Simulation summary

* rhombohedral Sr₃P₂O (R3̄c), (101̄4) surface plane: DFT (r2SCAN) ionization energy 2.6 eV